## gas-phase dissociation Zr(NEt2)4 → Zr(NEt2)3 + NEt2
ωB97M-V//ωB97X-D3(BJ) results
remark: not checked against measurements
0 K bond dissociation energy: 3.84 eV

## α-cristobalite SiO2(101) with 4.9 single silanols per nm², etch step (*O)2SnF2 + HCl(g) → (*O)SnClF2 + *OH (HCl breaking the Sn-O back bond; once the site has reacted with 1 HF; Sn in place of the reacting Si atom; the site also has a dative bond to *OH), 1.63 nm² cell
HSE06-D3(BJ)//r2SCAN+rVV10 results
calculated Eg of the thin slab before reaction, surface states included: 6.09 eV
E_HOMO − E_vac of the slab before reaction: -9.29 eV
slab conduction band minimum (CBM) including surface states, relative to vacuum, before reaction: -3.20 eV

## hydroxylated m-ZrO2(-111) (4.5 bridging OH nm⁻²) after exchange of 4.5 OH nm⁻² for F, 1.33 nm² supercell
r2SCAN+rVV10 results
mean net atomic charge (Bader) before modification, surface Zr that gains 1 added F neighbours: 2.68 e
avg. Bader partial charge, surface Zr carrying 1 added F, after modification: 2.70 e
average backbond length to O before the modification for surface Zr bound to 1 of the added F (intact backbonds only): 2.169 Å
average backbond length to O after the modification for surface Zr bound to 1 of the added F (intact backbonds only): 2.166 Å

## gaseous SiH3(dmp)⁺, doublet, rearranged, cation of: (3-dimethylaminopropyl)silane
ωB97X-D3(BJ) results
energy of zero-point vibrations: 5.448 eV

## non-crystalline InGaZnO4, Zn atom (bonded to 4 O; 3.41 Å from the defect) at interstitial H (charge -1; as a hydroxyl; nearest metals Ga at 2.2 Å, Zn at 2.3 Å, Ga at 2.7 Å, Ga at 2.7 Å and In at 3.0 Å)
DFT-r2SCAN results
remark: such values missed their lab check; a learned potential made the glass; metals trap two of the electrons, and in HSE06 such forms are almost never as stable as charge +1; the sign means little, as η is near 1
zinc-67 quadrupolar coupling C_Q: -24.8 MHz
quadrupolar asymmetry parameter ηQ: 0.95

## Si vacancy close to the interface of a Si0.5Ge0.5 epilayer pseudomorphically strained to Si(001), 3.4 Å on the Si side of interface 1, site bonded to 4 Si atoms
DFT-HSE06 results
remark: one site in one model; the defect moves or rebonds away from this site
total spin magnetisation in charge state -1: 1 μB
nearest Si–Si spacing across the vacancy for q = -1: 2.43 Å
max. Hirshfeld spin per atom (Si, q = -1): 0.41 μB

## bare NiSi(010), in the setting Pnma, whose b is the shortest axis, C atom (bonded to 3 H and Al, and to Ni of the surface; C-Al 2.08 Å, C-surface Ni 2.20 Å) of intact adsorbed AlMe3, coverage 0.89 per nm²
r2SCAN on r2SCAN+rVV10 geometries results
remark: the thin slab distorts; the surface is metastable, as it has a lower form; at best metastable, as a reacted form is lower
C Bader charge (ground state): -0.71 e
Bader charge on core-ionised C, counting the hole's positive charge: -1.33 e
screening electrons gained by the adsorbate with the core hole (Bader count, which overstates charge transfer): 0.48

## Σ59 (553)[1-10] symmetrical tilt grain boundary in face-centered cubic rhodium
RPBE results
remark: not checked against measurements
work of separation: 2.86 J/m2

## reaction of the F⁻ anion with B(OH)2–NHSiH3 (model compound for SiBN) that cleaves the B–N linkage in water, associative attack at 1 molar etchant, with 3 more water molecules included explicitly
PBE0-D3(BJ)/SMD//B3LYP-D4 results
remark: this method missed its lab check
G(TS4) − G(separated reactants) for B-N cleavage at 25 °C: 69.1 kJ/mol
ΔG of the product complex vs. separated reactants (25 °C): 14.0 kJ/mol

## bare Mo(110), reaction Mo(CO)6 → Mo(CO)5* + CO* at a full inhibitor layer of benzotriazole (bound by benzotriazole → C6H5N3*; 2.0 per nm²), 1.54 nm² cell
r2SCAN+rVV10 results
remark: not checked against measurements; the inhibitors move aside, over an unknown barrier
reaction energy before product desorption, relative to the separated reactants: -2.05 eV

## Li2RhGa in F-43m
DFT-HSE06 results
remark: not checked against measurements
ρ₀ × λ, isotropic constant electron mean free path: 9.47 ×10⁻¹⁶ Ω m²

## gas-phase reaction SiMeCl3 → SiCl3 + Me
ωB97M-V//PBE0-D3(BJ) results
enthalpy of bond dissociation at 298 K: 400.9 kJ/mol
ΔGr at 298 K and 1 bar: 352 kJ/mol
ΔGr at 500 K and 1 bar: 318 kJ/mol
ΔGr at 700 K and 1 bar: 285 kJ/mol

## gaseous Hf(OMe)3(SMe), name: (methanethiolato)trimethoxohafnium
binary-encounter-Bethe (BEB) theory on Hartree-Fock orbitals with an ωB97M-V threshold results
remark: not checked against measurements; Hartree-Fock's electronic state may differ from DFT's
⟨σ_ion v⟩ for Maxwellian electrons at kT_e = 2 eV: 6.9e-16 m³/s
⟨σ_ion v⟩ for Maxwellian electrons at kT_e = 3 eV: 4.9e-15 m³/s
⟨σ_ion v⟩ for Maxwellian electrons at kT_e = 5 eV: 3e-14 m³/s
⟨σ_ion v⟩ for Maxwellian electrons at kT_e = 10 eV: 1.5e-13 m³/s

## Al2SiO5 on GaN(0001), O atom (bonded to 2 Si at 1.62 to 1.64 Å with an angle of 145°; 1.1 Å into the amorphous Al2SiO5 from the interface at the N face (000-1) of GaN) in a stack
PBEsol ΔSCF on HSE06 geometries results
remark: atoms' shifts narrowly missed their lab check; one small model of the interface
O 1s CLS vs. mean BE inside a-Al2SiO5: 0.00 eV
initial-state contribution to the O 1s core-level shift relative to the mean line inside the amorphous Al2SiO5: 0.17 eV
screening contribution to the O 1s binding energy shift relative to the average in the amorphous Al2SiO5 interior: -0.17 eV

## reaction SiFN(CH3)2* → N(CH3)2* + SiF* on Ni-terminated δ-Ni2Si(100) (axes b < a < c)
rev-vdW-DF2 results
transition-state N–Si bond length for the bond being broken: 2.54 Å
imaginary frequency of the transition state (magnitude, rigid slab): 115 1/cm
Bader charge on the adsorbate in the transition state (net): -0.18 e
zero-point energy contribution to the forward activation barrier: -0.05 eV

## α-Al2O3 in R-3c, no. 167, point defect C(O), charge -1, C2 symmetry, local vibrational mode: the highest of 2
HSE06 at r2SCAN's lattice results
remark: its lab check passed, but had no case like this
harmonic vibrational frequency: 978 1/cm

## the gas-phase reaction FeCp2 + H2O → FeCp(OH) + CpH
ωB97M(2)//PBE0-D3(BJ) results
remark: not checked against measurements; far from the other functionals
reaction enthalpy change, ΔH_rxn (298 K): 319.9 kJ/mol

## gaseous FeI2(CO), name: carbonyldiiodoiron
ωB97M-V//ωB97X-D3(BJ) results
remark: spin-contaminated
cation relaxation energy (E_rearranged − E_neutral geometry): -0.29 eV

## Nd-doped wurtzite AlN with Nd on 4.17% of cation sites, fully relaxed Al46Nd2N48 supercell, one special quasi-random structure
DFT-r2SCAN results
remark: not checked against measurements
lattice constant a: 3.141 Å
c-axis lattice constant: 5.028 Å

## (21-30) 180° domain wall in wurtzite BeO, array of kinks spaced 2.5 cells apart on an IDB*, wall moves as the kinks move
HSE06 on r2SCAN+rVV10 geometries results
remark: not checked against measurements
domain wall formation energy per unit area: 233.1 mJ/m²
domain-wall sideways-motion barrier per unit area (entire wall advancing one step): 194.4 mJ/m²

## cubic HfO2 (111) slab model (space group P-43m, 5 cation layers, no substrate), both faces clean, not allowed to lower its symmetry
one-shot HSE06 on r2SCAN+rVV10 orbitals and geometries results
remark: not checked against measurements; keeps its phase only while its symmetry is held
γ_surf (mean of both faces): 1.12 J/m2
relative energy with the bulk monoclinic (P21/c) phase set to zero: 496.3 meV per cation

## gaseous ZnCpCl
PBE0-D3(BJ) results
r(Zn-C) between the central atom and the ligand: 2.220 Å
r(Zn-Cl) between the central atom and the ligand: 2.098 Å
IAO net atomic charge on the central zinc atom: 1.50 e
atoms-in-molecules (AIM) charge of the central Zn atom: 1.07 e

## gaseous ZrI4, name: zirconium tetraiodide
ωB97M-V//ωB97X-D3(BJ) results
remark: not checked against measurements
IE_ad: 9.30 eV
EA (adiabatic): 2.31 eV

## AlN (10-10) surface, no adsorbates, etch step *AlCl2 + Cl2(g) → *AlCl2-Cl + Cl (on 1 Al and 1 N) (Cl2 splitting its Cl-Cl bond; once the site has reacted with 2 Cl2), 0.93 nm² supercell
ωB97M-V//r2SCAN+rVV10 results
remark: not checked against measurements
pre-reaction adsorption energy, negative for a bound state: -0.61 eV

## clean Ru(0001), reaction HfCl4 → HfCl3* + Cl* at a full inhibitor layer of 1,2,4-triazole (bound by triazole → C2H3N3*; 3.8 per nm²), surface cell area 1.57 nm²
r2SCAN+rVV10 results
remark: not checked against measurements; the inhibitors move aside, over an unknown barrier
reaction energy before product desorption, relative to the separated reactants: -2.39 eV

## gaseous RhF2(NH2), name: amidodifluororhodium
B2GP-PLYP-D3(BJ)//ωB97X-D3(BJ) results
remark: a ground state's spin is unsure
E(singlet) − E(triplet): -0.12 eV

## reaction TiCl* + H* → Ti* + HCl* on N/Ti-terminated TiN(100)
harmonic transition-state theory on RPBE//rev-vdW-DF2 results
remark: the saddle is only one stage's, and another may be higher; freeing the products takes more than this barrier; DFT didn't follow the whole path; a reactant or product has no intact minimum
log10 of the forward rate constant in s⁻¹ at 200 °C, per site at unit coverages: -7.6
log10 of the forward rate constant in s⁻¹ at 300 °C, per site at unit coverages: -3.8
log10 of the forward rate constant in s⁻¹ at 400 °C, per site at unit coverages: -1.1

## diamond cubic Si in Fd-3m, interstitial Zn, charge +1, 1 unpaired electron, no free-carrier scattering, 1e20 defects/cm³
PBEsol (partly with r2SCAN force constants) + T-matrix and Boltzmann transport results
remark: the same calculation in r2SCAN missed its lab check on dopants that give free carriers; leaves out scattering by the defect's spin or reorientation
lattice thermal conductivity κL at 200 K: 95.1 W/m-K
lattice thermal conductivity κL at 400 K: 50.5 W/m-K
lattice thermal conductivity κL at 600 K: 35.2 W/m-K

## gas-phase abstraction from SiH4 by atomic hydrogen to form SiH3 and H2
PBE0-D3(BJ)//ωB97X-D3(BJ) results
remark: the same calculation in ωB97M-V missed its lab check on activation energies
doublet TS enthalpy relative to isolated reactants (T = 298 K): 0.3 kJ/mol

## reaction Si2Br6(g) + e⁻ → SiBr3SiBr2⁻(g) + Br(g), parent molecule: hexabromodisilane
PBE0-D3(BJ)//ωB97X-D3(BJ) results
remark: not checked against measurements
minimum energy thermochemically required for the reaction at 0 K: 0.51 eV

## Al1 Rh1 in Pm-3m, no. 221, Nb substituting for Rh at the (110) antiphase boundary, R = 1/2[1-11], after in-plane sliding away from the ideal structure
DFT-r2SCAN results
remark: not checked against measurements; the guest's magnetic state differs between sites
E_seg at the site nearest the fault plane, negative for binding: -0.635 eV

## Cl4 V1 in P2_1/c, no. 14
rev-vdW-DF2 results
remark: open d shells are described poorly without a U
minimum Cl-V distance: 2.137 Å